DFT results

Task: estimate the PBE+D3(BJ) result for a sheet of Sn3S2Se4 (Cm) (1 layer).
Answer: mean distance to the nearest neighbour 2.653 Å, height between the outermost atoms 3.264 Å, lattice constant a 3.776 Å and lattice constant b 19.58 Å

Q: What does PBEsol give for the (10-10) surface of wurtzite MgSe (P63mc) (14.6 Å film)?
A: The mean distance to the nearest neighbour is 2.529 Å, the distance between the film's outermost nuclei is 12.59 Å and the shortest distance between two atoms is 2.448 Å.

Task: estimate the PBEsol result for the (110) surface of TaTe4 (P4/mcc) (18.4 Å film).
Answer: mean distance to the nearest neighbour 2.837 Å, distance between the film's outermost nuclei 17.77 Å and shortest distance between two atoms 2.771 Å

Task: estimate the PBEsol result for the B33 NiZr (001) surface (#63) (6.0 Å film).
Answer: mean distance to the nearest neighbour 2.546 Å, distance between the film's outermost nuclei 3.818 Å and shortest distance between two atoms 2.530 Å

Q: What does PBE give for the rock-salt lead selenide (110) surface (6.6 Å film)?
A: The mean distance to the nearest neighbour is 3.020 Å, the distance between the film's outermost nuclei is 4.197 Å and the shortest distance between two atoms is 3.002 Å.

Q: What does LDA give for the Ag₃Zn (010) surface (#12) (7.1 Å film)?
A: The mean distance to the nearest neighbour is 2.640 Å, the distance between the film's outermost nuclei is 5.586 Å and the shortest distance between two atoms is 2.585 Å.

Task: estimate the r2SCAN result for the β-manganese pyrovanadate (010) surface (#12) (8.5 Å film).
Answer: mean distance to the nearest neighbour 1.769 Å, distance between the film's outermost nuclei 7.404 Å and shortest distance between two atoms 1.695 Å

Q: What does PBE give for the CdTe₅Zn₄ (100) surface (#119) (8.9 Å film)?
A: The mean distance to the nearest neighbour is 2.655 Å, the distance between the film's outermost nuclei is 7.266 Å and the shortest distance between two atoms is 2.619 Å.

Q: What does LDA give for a (100)-cut slab of Ge₂Si₄W₃ (about 12 Å thick ({112} on the underlying tetragonal axes), with V for the outermost Si)?
A: The mean distance to the nearest neighbour is 2.487 Å, the height between the outermost atoms is 11.00 Å and the distance from a replaced site to the nearest atom of the rest of the film is 2.380 Å.

Q: What does PBE give for the (110) surface of IrO2 (P42/mnm) (9.6 Å film)?
A: The mean distance to the nearest neighbour is 1.971 Å, the distance between the film's outermost nuclei is 8.823 Å and the shortest distance between two atoms is 1.940 Å.

Q: What does PBEsol give for the (010) surface of HfTaCrN3 (Imm2) (8.7 Å film)?
A: The mean distance to the nearest neighbour is 2.093 Å, the distance between the film's outermost nuclei is 7.031 Å and the shortest distance between two atoms is 2.046 Å.

Q: What does PBEsol give for the AgIn (11-20) surface (#156) (9.4 Å film)?
A: The mean distance to the nearest neighbour is 2.777 Å, the distance between the film's outermost nuclei is 8.302 Å and the shortest distance between two atoms is 2.730 Å.